Computed values

At the r2SCAN+U level, chalcopyrite BeGeN2 (temperature: 300) shows a κph ∥ c (300 K, BTE, r2SCAN with Hubbard U) of 88.21 W/(m·K).
According to r2SCAN+U, monoclinic HfSnO4 (space group P2/c) (temperature: 300) has a κph ∥ c (300 K, BTE, r2SCAN with Hubbard U) of 18.25 W/(m·K) and a relative increase in r²SCAN+U κph at T = 300 K with isotope scattering switched off of 1.2 %.
According to r2SCAN+U+rVV10, orthorhombic Sc2TiO5 (space group Cmcm) (temperature: 300) has a κph ∥ c (300 K, BTE, r2SCAN with Hubbard U) of 12.08 W/(m·K) and a κL enhancement in the isotopically pure crystal at 300 K (r2SCAN+U+vdW) of 0.15 %.
According to r2SCAN+U, monoclinic NaCuO2 (space group C2/m) (temperature: 300) has a κph ∥ c (300 K, BTE, r2SCAN with Hubbard U) of 7.47 W/(m·K).
At the r2SCAN+U level, Mg3WO6 (space group R-3) (temperature: 300, grain: 20) shows a κph ∥ c (300 K, BTE, r2SCAN with Hubbard U) of 3.40 W/(m·K).
According to r2SCAN+U, tetragonal YAgCr2O8 (space group I-4m2) (temperature: 300) has a κph ∥ c (300 K, BTE, r2SCAN with Hubbard U) of 2.27 W/(m·K).